At the r2SCAN+rVV10 level, PaCr₂Tl₃Se₆ (space group C2/m) shows a theoretical bandgap energy of 0.0 eV. At the r2SCAN with spin–orbit coupling level, LiRb₂BS₃ (space group C2) shows a valence-band spin-splitting energy of 1 meV and a spin splitting ΔCB of 3 meV. At the DFT-r2SCAN level, pentlandite-type RuCo₈S₈ shows a shear modulus G of 80.9 GPa, a tensile modulus of 200 GPa, a Poisson ratio of 0.23, a density of 5.80 g/cm³, a K of 125 GPa and a universal elastic anisotropy (AU) of 0.18. At the DFT-r2SCAN level, YLiKF₅ (space group P2₁/c) shows a bulk modulus B0 of 56 GPa. At the DFT-r2SCAN level, the 119Sn Mössbauer spectrum of BiSnBa₄ (space group I4₁/amd) shows a Sn IS vs. CaSnO₃ or SnO₂ of 1.88 mm/s and a QS(Sn) of -0.02 mm/s. According to r2SCAN shifted to the HSE06 gap, W₂Gd₂O₉ (space group P2₁/c) has a direct absorption edge (α = 1 μm⁻¹) of 4.75 eV, a theoretical onset energy in excess of the band gap Eg of 0.01 eV, a direct absorption edge (α = 10 μm⁻¹) of 4.83 eV, an α_direct at λ = 589 nm of 0.00 per μm and an ideal solar cell efficiency for a 0.5 μm thick absorber with direct absorption only of 0.0 %. According to r2SCAN+U, CoBi₁₂O₂₀ (space group I23) has a saturation magnetization of 0.11 T. At the DFT-r2SCAN level, ZrSc₂YSb₂ (space group I4mm) shows a mean Bader basin volume V_Bader of Y of 17.3 Å3, a mean Bader basin volume V_Bader of Sc of 15.1 Å3, a mean Bader basin volume V_Bader of Zr of 22.8 Å3 and a mean Bader basin volume V_Bader of Sb of 37.2 Å3. At the DFT-r2SCAN level, SnZnNi (space group P4/nmm) shows an average volume per atom of 16 Å3/atom. At the DFT-r2SCAN level, AmS₂O₉ (space group P1̄) shows an absolute value of the spin moment μS at the Am site (SOC included) of 2.37 μ_B and a total spin mag. moment incl. SO coupling of 2.85 μB per formula unit. At the DFT-r2SCAN level, In₇Pt₂Ca (space group I4/mmm) shows a platinum 5d occupation number per atom of 9.0, a centre of gravity of the occupied Pt 5d states with respect to the Fermi energy of -3.53 eV, an indium 5s occupation number per atom of 1.2, a centre of gravity of the occupied In 5s states with respect to the Fermi energy of -5.58 eV, an indium 5p occupation number per atom of 2.0 and a centre of gravity of the occupied In 5p states with respect to the Fermi energy of -3.25 eV. At the DFT-r2SCAN level, AlGa₂Ir (space group Cmcm) shows a main component Vzz of the EFG tensor at Ga of -4.67 ×10²¹ V/m², an asymmetry parameter η of the Ga EFG tensor of 0.47, a magnitude of the Ga quadrupole coupling constant of 19.3 MHz, a frequency of the uppermost Ga NQR line of 10.0 MHz, a main component Vzz of the EFG tensor at Al of -5.04 ×10²¹ V/m² and an asymmetry parameter η of the Al EFG tensor of 0.93. At the DFT-r2SCAN level, Ag₂BaGeF₈ (space group P2/m) shows a main component Vzz of the EFG tensor at Ge of 2.34 ×10²¹ V/m², an asymmetry parameter η of the Ge EFG tensor of 0.62, a magnitude of the Ge quadrupole coupling constant of 11.1 MHz and a frequency of the uppermost Ge NQR line of 1.79 MHz. According to r2SCAN+U+rVV10, Mn₂TeI₈ (space group C2/m) has a ΔEf of -0.4 eV/atom. According to DFT-r2SCAN, the 121Sb Mössbauer spectrum of BiRh₂BaSb (space group P2₁/m) has a δ(Sb) relative to InSb of 1.51 mm/s, a nuclear quadrupole coupling constant of antimony of -3.43 mm/s, a main component Vzz of the EFG tensor at Sb of 7.83 ×10²¹ V/m² and an asymmetry parameter η of the Sb EFG tensor of 0.70. At the DFT-r2SCAN level, GaZnLa₂ (space group P4/mmm) shows a La-5d N(EF) per eV per La atom of 1.40, a La-4f N(EF) per eV per La atom of 0.16, a Zn-3d N(EF) per eV per Zn atom of 0.019, a Ga-4s N(EF) per eV per Ga atom of 0.036 and a Ga-4p N(EF) per eV per Ga atom of 0.93. According to r2SCAN+rVV10, GaCsS₃ (space group P2₁/c) has a VB1–VB2 splitting of 0.00 eV. According to DFT-r2SCAN, Ba7Sn3N2 (space group Cmmm) has a theoretical fundamental gap including spin–orbit effects of 0.00 eV. According to DFT-r2SCAN, Cu₂LiKSe₂ (space group P3̄m1) has an energy above the ground-state hull of 73 meV atom⁻¹, an E_coh per atom of 3.31 eV/atom and a density of 4.63 g/cm³. At the DFT-HSE06 level, PuPbLi₂S₄ (space group P2/m) shows a theoretical bandgap energy of 0.7 eV. At the r2SCAN+U level, TiFeBiSrO₆ (space group R3) shows an absolute value of the spin moment μS at the Fe site (SOC included) of 3.97 μ_B. At the DFT-r2SCAN level, Pu₂NpPaS₄ (space group P2/m) shows a saturation magnetization of 0.22 T and a degree of spin polarisation at the Fermi energy of 2 %. At the r2SCAN+rVV10 level, Cu₃I₂Cl (space group Imm2) shows a me* along c of 0.21 m_0, an effective mass of electrons along the crystallographic b axis of 0.22 m_0 and an electron effective mass along a of 0.23 m_0. At the DFT-r2SCAN level, ZnIr₂Mg₈ (space group C2/m) shows a theoretical fundamental gap including spin–orbit effects of 0.00 eV.